- Si-I, point defect Cr_Si, charge -1, spin 3/2, about C3v symmetry, nucleus: Si with 4 Si at 2.34 to 2.36 Å, 5.86 Å from the atom with the most spin, mean of 3 alike: r2SCAN on HSE06 geometries Voronoi spin population of the atom 0.007 electrons